First-principles data

When gaseous TiCl3(NHtBu) (name: (tert-butylamido)trichlorotitanium) is calculated with ωB97X-D3(BJ), the maximum Cl-Ti-N angle is 110 °.